PBEsol predicts that a neutral Li interstitial in wurtzite ZnS in P63mc (36-atom cell) has a largest displacement magnitude among host-lattice atoms of 0.144 Å. PBEsol predicts that a neutral Se_{i} center in Sn3SeTe2 in P-3m1 (24-atom host supercell) has a largest displacement magnitude among host-lattice atoms of 1.114 Å. PBEsol predicts that a neutral In_{i} center in In3AsSb2 in Imm2 (-0.75% biaxial strain in the (100) plane (cubic {110}), 30-atom supercell) has a largest displacement magnitude among host-lattice atoms of 0.317 Å. PBEsol predicts that a neutral H_{i} center in O3-NaRhO2 (28-atom host supercell) has a largest displacement magnitude among host-lattice atoms of 0.449 Å. LDA predicts that a neutral C_{i} center in Mo2CB in R-3m (28-atom host supercell) has a largest displacement magnitude among host-lattice atoms of 1.794 Å. PBEsol predicts that a neutral C_{i} center in TiSi4C5 in R3m (40-atom host supercell) has a largest displacement magnitude among host-lattice atoms of 0.371 Å. PBEsol gives a neutral Pt_{i} center in PtSeTe in P3m1 (27-atom host supercell) a largest displacement magnitude among host-lattice atoms of 0.243 Å. r2SCAN predicts that a neutral Li interstitial in zinc-blende AlP in F-43m (54-atom cell) has a largest displacement magnitude among host-lattice atoms of 0.065 Å. PBEsol predicts that a neutral Li_{i} center in Hf3ZrO8 in P2/m (24-atom host supercell) has a largest displacement magnitude among host-lattice atoms of 0.302 Å. PBEsol predicts that a neutral O_{i} center in TiSi3O8 in P2/m (48-atom host supercell) has a largest displacement magnitude among host-lattice atoms of 0.868 Å. PBE gives a neutral H_{i} center in InAl4P3As2 in Cm (30-atom host supercell) a largest displacement magnitude among host-lattice atoms of 1.059 Å. PBE predicts that a neutral H interstitial in YTiSi in P4/nmm (24-atom cell) has a largest displacement magnitude among host-lattice atoms of 0.071 Å.